Crystal  Space group  Case  Method  Result
ordered Ge<sub>0.25</sub>Si<sub>0.75</sub>  P2/m, no. 10  substitutional B on the Si site (next to 4 Si), 1 of 24 replaced  optB88-vdW  calculated maximum gap around the Fermi energy 0.227 eV; calculated occupied-unoccupied gap 0.000 eV
Te5Se3  Pm-3m  -  PET-OMAD-S (machine-learned potential)  formation energy 0.03 eV/atom